First-principles data

Bi2TiO5 (Cmcm); r²SCAN; Bi 6s orbital occupancy per atom 1.7; DOS-weighted average of E − E_VBM over occupied Bi 6s states -8.43 eV; Bi 6p orbital occupancy per atom 1.3; DOS-weighted average of E − E_VBM over occupied Bi 6p states -3.98 eV; Ti 3d orbital occupancy per atom 2.0; DOS-weighted average of E − E_VBM over occupied Ti 3d states -3.15 eV
CaRhAs2 (I4/mmm); r²SCAN; Rh 4d orbital occupancy per atom 8.2; Rh 4d-band center vs. E_F (occupied states) -3.47 eV; As 4s orbital occupancy per atom 1.7; As 4s-band center vs. E_F (occupied states) -11.24 eV; As 4p orbital occupancy per atom 3.8; As 4p-band center vs. E_F (occupied states) -3.42 eV
EuGa2O(BO3)2 (C2); r²SCAN; Ga 4p orbital occupancy per atom 0.8; Ga 4p-band center vs. E_F (occupied states) -8.10 eV; B 2p orbital occupancy per atom 1.0; B 2p-band center vs. E_F (occupied states) -8.95 eV; O 2p orbital occupancy per atom 4.8; O 2p-band center vs. E_F (occupied states) -7.10 eV
VNi12Ge3 (P4/mmm); r²SCAN; Ge 4p orbital occupancy per atom 3.1; Ge 4p-band center vs. E_F (occupied states) -5.14 eV
La8Mg2In (C2/m); r²SCAN; In 5p orbital occupancy per atom 2.2; In 5p-band center vs. E_F (occupied states) -1.31 eV
Li4Hg4In3 (P2/m); r²SCAN; Hg 5d orbital occupancy per atom 9.9; Hg 5d-band center vs. E_F (occupied states) -7.78 eV; In 5s orbital occupancy per atom 1.5; In 5s-band center vs. E_F (occupied states) -5.20 eV; In 5p orbital occupancy per atom 2.6; In 5p-band center vs. E_F (occupied states) -2.71 eV
CuMgMn3O8 (C2/m); r²SCAN+U; Cu 3d orbital occupancy per atom 9.2; DOS-weighted average of E − E_VBM over occupied Cu 3d states -3.89 eV; Mn 3d orbital occupancy per atom 4.8; DOS-weighted average of E − E_VBM over occupied Mn 3d states -4.70 eV; O 2p orbital occupancy per atom 5.0; DOS-weighted average of E − E_VBM over occupied O 2p states -3.67 eV
C6H6S6 (P21/c); r²SCAN+rVV10; C 2p orbital occupancy per atom 3.2; H 1s orbital occupancy per atom 0.6; DOS-weighted average of E − E_VBM over occupied H 1s states -6.58 eV; S 3p orbital occupancy per atom 4.0; DOS-weighted average of E − E_VBM over occupied S 3p states -3.68 eV
LaRhPdGa2 (I-4m2); r²SCAN; Pd 4d orbital occupancy per atom 9.2; Pd 4d-band center vs. E_F (occupied states) -3.68 eV; Ga 4s orbital occupancy per atom 1.1; Ga 4s-band center vs. E_F (occupied states) -6.86 eV; Ga 4p orbital occupancy per atom 2.1; Ga 4p-band center vs. E_F (occupied states) -2.79 eV
CaLaIr4Si4 (P4/mmm); r²SCAN; Si 3p orbital occupancy per atom 2.9; Si 3p-band center vs. E_F (occupied states) -4.34 eV
SrLaPt8B2 (P6/mmm); r²SCAN; B 2p orbital occupancy per atom 2.5; B 2p-band center vs. E_F (occupied states) -5.23 eV
Pd8Si2Bi (C2/m); r²SCAN; Pd 4d orbital occupancy per atom 9.3; Pd 4d-band center vs. E_F (occupied states) -3.13 eV; Si 3p orbital occupancy per atom 2.6; Si 3p-band center vs. E_F (occupied states) -4.70 eV; Bi 6s orbital occupancy per atom 1.7; Bi 6s-band center vs. E_F (occupied states) -11.42 eV
LaScSi4 (Pbam); r²SCAN; Si 3p orbital occupancy per atom 2.9; Si 3p-band center vs. E_F (occupied states) -4.06 eV
SrEu2Al2Ge4 (C2/m); r²SCAN; Eu 5d orbital occupancy per atom 1.7; Eu 5d-band center vs. E_F (occupied states) -3.22 eV; Eu 4f orbital occupancy per atom 6.9; Eu 4f-band center vs. E_F (occupied states) -0.32 eV; Al 3p orbital occupancy per atom 1.9; Al 3p-band center vs. E_F (occupied states) -4.30 eV
Mg3Ti9O20 (P1); r²SCAN+U; Ti 3d orbital occupancy per atom 1.9; DOS-weighted average of E − E_VBM over occupied Ti 3d states -5.87 eV; O 2p orbital occupancy per atom 5.0; DOS-weighted average of E − E_VBM over occupied O 2p states -5.37 eV
LuFe2Si2 (I4/mmm); r²SCAN; Lu 5d orbital occupancy per atom 2.4; Lu 5d-band center vs. E_F (occupied states) -3.23 eV; Lu 4f orbital occupancy per atom 14; Lu 4f-band center vs. E_F (occupied states) -4.69 eV; Fe 3d orbital occupancy per atom 6.8; Fe 3d-band center vs. E_F (occupied states) -2.84 eV
HfNi4Si2 (P42/mnm); r²SCAN; Hf 5d orbital occupancy per atom 3.2; Hf 5d-band center vs. E_F (occupied states) -3.03 eV; Ni 3d orbital occupancy per atom 8.9; Ni 3d-band center vs. E_F (occupied states) -2.31 eV; Si 3p orbital occupancy per atom 3.2; Si 3p-band center vs. E_F (occupied states) -4.31 eV
KFeZrSe3 (P21/m); r²SCAN+rVV10; K 3p orbital occupancy per atom 6.0; DOS-weighted average of E − E_VBM over occupied K 3p states -14.48 eV; Fe 3d orbital occupancy per atom 6.6; DOS-weighted average of E − E_VBM over occupied Fe 3d states -2.59 eV; Zr 4d orbital occupancy per atom 2.8; Se 4p orbital occupancy per atom 4.8
apatite-type strontium chlorophosphate; r²SCAN; P 3p orbital occupancy per atom 1.0; DOS-weighted average of E − E_VBM over occupied P 3p states -4.55 eV; O 2p orbital occupancy per atom 5.1; DOS-weighted average of E − E_VBM over occupied O 2p states -2.24 eV; Cl 3p orbital occupancy per atom 5.7; DOS-weighted average of E − E_VBM over occupied Cl 3p states -1.89 eV
BaSn3 (R-3m); r²SCAN; Ba 5p orbital occupancy per atom 6.0; Ba 5p-band center vs. E_F (occupied states) -13.94 eV; Sn 5s orbital occupancy per atom 1.7; Sn 5s-band center vs. E_F (occupied states) -6.85 eV; Sn 5p orbital occupancy per atom 2.7; Sn 5p-band center vs. E_F (occupied states) -2.58 eV
Na3NpCl6 (R-3); r²SCAN+U; Np 6d orbital occupancy per atom 1.6; Np 5f orbital occupancy per atom 4.2; DOS-weighted average of E − E_VBM over occupied Np 5f states -0.28 eV; Cl 3p orbital occupancy per atom 5.6; DOS-weighted average of E − E_VBM over occupied Cl 3p states -3.07 eV
La2TiP2N6 (R-3m); r²SCAN; P 3p orbital occupancy per atom 1.6; DOS-weighted average of E − E_VBM over occupied P 3p states -6.03 eV; N 2p orbital occupancy per atom 4.2; DOS-weighted average of E − E_VBM over occupied N 2p states -3.52 eV
ordered K0.5Na2.5P (Immm); r²SCAN+rVV10; K 3p orbital occupancy per atom 6.0; DOS-weighted average of E − E_VBM over occupied K 3p states -14.73 eV; P 3p orbital occupancy per atom 4.7; DOS-weighted average of E − E_VBM over occupied P 3p states -0.77 eV
CeRuSn (C2/m); r²SCAN; Sn 5s orbital occupancy per atom 1.3; Sn 5s-band center vs. E_F (occupied states) -7.99 eV; Sn 5p orbital occupancy per atom 2.6; Sn 5p-band center vs. E_F (occupied states) -2.99 eV